Computed values

Crystal; Symmetry; Case; Theory; Remark; Result
CaH2PbO2Br2; Cm; Te substituting for Br (site 2 of 2), 1 in 8; hybrid DFT (HSE06); doubtful: it includes the strain energy of another functional's geometry; substitution energy 2.98 eV
KRhSe2; P-3m1; (10-10) surface, 9.9 Å film; hybrid DFT (HSE06); -; calculated band gap 1.22 eV
Sc5BiTe4; Immm, orthorhombic; (010)-oriented surface, 5.8 Å film; EV93; -; density of states within about 0.2 eV of the Fermi level 0.778 states/eV per atom
SrPdAl3; -; (100) film, about 13 Å thick, with Sn for the outermost Al; hybrid DFT (HSE06); -; density of states within about 0.2 eV of the Fermi level 0.399 states/eV per atom
SrMg2Ag; -; (001) film, about 13 Å thick; DFT (r2SCAN); doubtful; density of states within about 0.2 eV of the Fermi level 0.527 states/eV per atom
Hf3S3Se2Te; R3, rhombohedral; sheet, 2 layers; HSE06+D3; -; "mean distance to the nearest neighbour 2.599 Å; height between the outermost atoms 9.643 Å; mean spacing of the layers 6.397 Å"
MnFeCo4Ni8; Cm, monoclinic; -; PET-OMat-S (machine-learned potential); -; "shear modulus (Hill average) 91.75 GPa; Young's modulus (Hill average) 230.9 GPa; highest zone-centre vibration of the computed cell 290.3 cm⁻¹; energy of mixing from FeCo2Ni4 and MnCo2Ni4 in the R3m structure 1.553 meV/atom; Poisson's ratio (Hill average) 0.259; longitudinal speed of sound in a polycrystal 5.629 km/s"
ordered Mg0.4Zn0.6S; Imm2, orthorhombic; (100)-oriented surface, 3.9 Å film; DFT (LDA); -; calculated band gap 3.07 eV
gallium(III) sulfide; I41md, tetragonal; Co substitutional on Ga (CoGa), 1 in 16; hybrid DFT (HSE06); -; "lattice constant a 6.796 Å; lattice constant c 10.74 Å; mean distance from the doped site to its 4 nearest neighbours 2.272 Å; change in volume per atom 0.078 %"
CsAlTe2; C2/c, monoclinic; -; DFT-PBEsol; without LO-TO splitting; top optical phonon 353 cm⁻¹
MoNiB2; P21/m, monoclinic; neutral interstitial H atom (H_i), 32-atom cell, from the pure elements; DFT (LDA); doubtful: it includes the strain energy of another functional's geometry; defect formation energy 0.53 eV
ordered Sn0.5Ge0.5; P63/mmc, hexagonal; -; MACE-MPA-0 (machine-learned potential); -; volume 28.8 Å³ per atom